DFT results

[GFN1-xTB (tight binding)] TiW2NbS8 in P3m1, -2% biaxial strain in the (0001) plane: mean density of states in a window of roughly ±0.4 eV centred on E_F = 0.469 states/eV per atom, strain energy = 8.197 meV atom⁻¹, direction-averaged in-plane stress σ_ip (positive for tension) = -4.252 GPa
[DFT (PBE)] ZrSi4C5 in P3m1 (remark: doubtful: it includes the strain energy of another functional's geometry): E_form = -0.13 eV atom⁻¹
[SevenNet-l3i5+D3(BJ) (machine-learned potential)] In3GaAl2Sb6 in Cm, +2.4% uniaxial strain along [100], other dimensions held: strain energy = 3.634 meV atom⁻¹, uniaxial stress (tension positive) = 1.493 GPa
[DFT (r2SCAN)] HfTiZr2O8 in I-42m, +1.5% uniaxial strain along [001]: lattice constant a = 5.019 Å, unit-cell edge length c = 10.56 Å, D_calc = 6.701 g/cc, average nearest-neighbor distance ⟨d_NN⟩ = 1.980 Å, minimum distance from Ti to its nearest neighbors = 1.856 Å, longest Ti–neighbour distance in the first coordination sphere = 1.856 Å
[DFT (PBE)] CsRbZrCl6 in F-43m, +1.6% uniaxial strain along [110], other dimensions held: strain energy = 0.137 meV atom⁻¹, uniaxial stress (tension positive) = 0.220 GPa
[DFT (PBEsol)] wurtzite BeO, +2.4% biaxial strain in the (0001) plane: one-third of the trace of the high-frequency dielectric tensor = 3.134 [lab value: unstrained BeO (P63mc): electronic permittivity = 2.95 (square of refractive index)]
[DFT (r2SCAN)] Pb2FeTaO6 in Fm-3m, +1% uniaxial strain along [111] (remark: not the ground state): lattice constant a = 8.012 Å, D_calc = 9.650 g/cc, average nearest-neighbor distance ⟨d_NN⟩ = 2.156 Å, minimum distance from Ta to its nearest neighbors = 1.986 Å, longest Ta–neighbour distance in the first coordination sphere = 1.986 Å, mean transverse strain ε_trans = -0.295 %
[DFT (PBEsol)] PdCoSi4 in P4/mmm, +2.25% biaxial strain in the (001) plane: out-of-plane strain normal to (001) = -3.099 %
[SevenNet-l3i5+D3(BJ) (machine-learned potential)] nevskite (BiSe) in P-3m1, -2.4% biaxial strain in the (0001) plane, other dimensions held: strain energy = 10.33 meV atom⁻¹, direction-averaged in-plane stress σ_ip (positive for tension) = -2.502 GPa
[DFT (PBE)] InGaPAs in R3m, on the lattice of InAlPAs: average nearest-neighbor distance ⟨d_NN⟩ = 2.498 Å, mean bond length between the Ga site and its 4 nearest neighbours = 2.478 Å
[PET-MAD-S 1.6 (machine-learned potential)] LiSbSe2 in Cm: Γ-point frequency of the computational cell's topmost phonon branch = 241.8 cm-1
[DFT (PBEsol)] Pt8GeSi7 in Pm (remark: doubtful: it includes the strain energy of another functional's geometry): E_form = -0.70 eV atom⁻¹